Compound; Space group; Case; Theory; Average nearest-neighbor distance [angstrom]; Geometric slab thickness excluding atomic radii [angstrom]; Minimum interatomic distance [angstrom]
C40 MoSi₂(0001) surface; -; 8.8 Å film; GGA-PBEsol; 2.486; 6.634; 2.437
MoHfN₂(112̄0) surface; P6̄m2; 4.5 Å film; GGA-PBEsol; 2.032; 2.993; 2.005
MoN; P63/mmc; (10-10) surface, 9.9 Å film; GGA-PBE; 2.128; 8.816; 2.093
Ti₂Hf(100) surface; C2/m; 7.3 Å film; GGA-PBEsol; 2.783; 4.904; 2.736